Simulation summary

crystal & case & theory & remark & segregation energy from a substitutional site in bulk MoSi2 (negative if bound) (most stable site) [eV] \\
\hline
tin substituted for silicon at the (112)[1-10] symmetrical tilt grain boundary in C11b-structured MoSi$_{2}$ & area per solute atom of 0.82 nm² & DFT-r2SCAN & not checked against measurements; the solute relaxes over 1 Å off that site & -0.81 \\